2H-MoS₂ (P63/mmc) doped on the S site to Br/(Br + S) = 6.25% (2.3×10²¹ cm⁻³), layered bulk crystal, periodic neutral dopants, pristine r2SCAN+rVV10 cell, no SOC / HSE06 on r2SCAN+rVV10 geometries (remark: this method missed its lab check) / optical effective mass along the c axis (undoped host, rigid bands, same electron concentration) 1.24 m0 / optical effective mass for E ⊥ c (pure host, rigid bands, equal electron count) 0.636 m0
ferroelectric o-phase (Pca21) Hf₀.₅Zr₀.₅O₂ (001) layer between two grounded W (110) contacts, 8 cation planes thick, ordered alloy, bcc W strained to fit the film, abrupt single-domain model, polarization counted from cubic fluorite, with 1/2 O added and 1/2 H added for each outermost cation at its top interface, polarized away from the top interface, planes counted from the interface that the polarization points away from / r2SCAN+rVV10 (remark: not checked against measurements) / average Bader charge of the cations in cation plane 1 2.62 e / average Bader charge of the cations in cation plane 2 2.67 e / average Bader charge of the cations in cation plane 3 2.67 e / average Bader charge of the cations in cation plane 4 2.67 e / average Bader charge of the cations in cation plane 5 2.67 e / average Bader charge of the cations in cation plane 6 2.67 e
gaseous TaF4(NHtBu)⁻, doublet, anion of: (tert-butylamido)tetrafluorotantalum / ωB97X-D3(BJ) / maximum Hirshfeld atomic spin population for F 0.06 / Hirshfeld spin population on the tert-butylamido ligand 0.08
clean (010) face of orthorhombic NiSi (Pnma, shortest axis b), surface Ni atom (bonded to 4 Si, and to Al of the adsorbate; 0.1 Å below the adsorbate-free surface's top heavy atom) beside reacted AlMe2(OiPr) (split into C4H10AlO (on Ni and Si) and CH3 (on Si)), adsorbate coverage of 0.44 per nm² / r2SCAN on r2SCAN+rVV10 geometries (remark: the thin slab distorts; the surface is metastable, as it has a lower form; other products may be lower) / ground-state QTAIM charge of Ni -0.94 e / Bader atomic charge q(Ni) in the core-hole final state, hole charge counted -0.51 e
the reaction Ti(NH3)Br* → Ti(NH2)Br* + H* on N/Ti-terminated TiN(100) / r2SCAN+rVV10//rev-vdW-DF2 (remark: this method puts whole depositions too far uphill) / reaction energy at infinite separation of the adsorbed species -0.98 eV
GaP [F-43m], coherent twin boundary on (111), a rotation twin, with 10×10²⁰ free holes per cm³ / PBEsol on r2SCAN geometries (remark: not checked against measurements) / planar fault energy 15.8 mJ/m²
amorphous InGaZnO4, In atom (bonded to 5 O; 3.74 Å from the defect) at interstitial H (charge -1; as a hydroxyl; nearest metals Ga at 2.5 Å, Ga at 2.7 Å, In at 2.7 Å, Zn at 2.7 Å and Ga at 2.8 Å) / r2SCAN (remark: not checked against measurements; a learned potential made the glass; it may ionize in a larger cell; metals trap two of the electrons, and in HSE06 such forms are almost never as stable as charge +1; includes a lasting rearrangement of the glass; without the cell's charged background, about 0.2 eV higher per unit of positive charge; with the core hole its sign may differ) / initial-state indium 1s core-electron binding energy minus its mean value in the film without defects 0.10 eV / change in the atom's initial-state In 1s binding energy on introducing the defect -0.01 eV
gaseous Ti(MeCp)I3, name: triiodo(methylcyclopentadienyl)titanium / r2SCAN-D4//ωB97X-D3(BJ) (remark: not checked against measurements) / vertical ionization energy 8.06 eV / adiabatic ionization energy (rearranged cation) 8.22 eV / adiabatic electron affinity (AEA) 2.32 eV
amorphous Al₂O₃ surface bearing 7.2 OH groups per nm², reaction O-H* + MoOCl4 → O-MoOCl3* + HCl, 1.11 nm² surface unit cell / optB88-vdW//r2SCAN+rVV10 (remark: not checked against measurements; one patch of a glass that a learned potential made; other bonds change too; the slab has a lower form) / reaction energy from the separated reactants to the adsorbed products -1.65 eV / reaction energy to the fully separated products, referenced to the separated reactants -1.11 eV / by-product desorption energy 0.54 eV
alpha-quartz SiO₂, platinum substituting for silicon, most stable configuration of each charge state / HSEsol (remark: a doubtful state; the supercell may bias an open shell's anisotropy; depends on the cell's size; not checked against measurements) / biaxial strain coefficient of the formation energy ((001) plane, tensile strain positive) in charge state -1, Fermi energy at the valence-band maximum -112 meV/% / minimum ∂E_form/∂ε over orientations, uniaxial tension along [100] with lateral relaxation, charge state -1, Fermi level at Ev -82 meV/% / upper limit over orientations of the formation energy vs. tensile strain slope, uniaxial stress along [100], charge -1, Fermi energy at the valence band edge 5 meV/%
polar o-HfO₂ with 3.12% of the cations replaced by Ca and 1.56% of the O sites left vacant as compensation, (111) film with εxx = εyy = +2% in the film plane, one quasirandom Hf₃₁CaO₆₃ supercell, monodomain, index 1 for the long axis, index 3 for the polarization direction relative to fluorite / r2SCAN+rVV10 / clamped-ion e33 0.57 C m⁻² / ionic contribution to the piezoelectric coefficient e33 -1.81 C m⁻² / elastic stiffness coefficient C33, clamped-ion contribution 427 GPa
gas-phase reaction ZrCp(NMe2)3 + NH3 → ZrCp(NH2)(NMe2)2 + HNMe2 / CCSD(T)//PBE0-D3(BJ) (remark: not checked against measurements; the barrier from the reactants' complex may be much higher) / apparent enthalpy barrier of the single step at 298 K, relative to infinitely separated reactants 22.4 kJ/mol
gaseous BMeI2, name: diiodo(methyl)borane / B2GP-PLYP-D3(BJ)//ωB97X-D3(BJ) / vertical ionization energy 9.17 eV
HfO2 [Pca21], vacancy of Hf, charge -1, spin 1/2, about C1 symmetry, nucleus: Hf with 7 O at 1.98 to 2.27 Å, 4.59 Å from the atom with the most spin / DD-PBE0 on HSE06 geometries (remark: the state is in doubt; the electron may be partly the host's own; the isotropic part lacks core polarization) / Hf-177 isotropic HFCC -0.18 MHz / ¹⁷⁷Hf anisotropic hyperfine parameter b (A∥ = a + 2b) 0.66 MHz
dipolar dissociation (DD) channel e + SbOBr₃ → Br⁻ + [SbOBr₂]⁺ + e (gas phase, rearranged cation) / CCSD(T)//ωB97X-D3(BJ) (remark: not checked against measurements) / thermochemical onset at 0 K 7.76 eV
product complex of the gas-phase ligand exchange Cu(hfac)(vtms) + AlH3 → CuH(vtms) + AlH2(hfac), singlet; hfac: hexafluoroacetylacetonate, vtms: vinyltrimethylsilane, SiC5H12 / ωB97X-D3(BJ) / entropy change from the isolated reactants at 298 K and 1 bar -166.9 J/(mol K) / length of the extra copper-aluminum bond connecting the two reaction partners 2.38 Å / MBO of the extra Cu–Al bond between the two reactants 0.49 / length of the extra copper-hydrogen bond connecting the two reaction partners 1.63 Å / MBO of the extra Cu–H bond between the two reactants 0.44 / Hirshfeld charge of the first reactant fragment 0.19 e